YLuSn (P4/nmm, No. 129) by PET-OMAD-S (machine-learned potential) => Voigt–Reuss–Hill shear modulus 30.59 GPa, Hill Young's modulus EH 78.39 GPa, C11 84.26 GPa, C12 55.28 GPa, C13 31.97 GPa, C33 133.2 GPa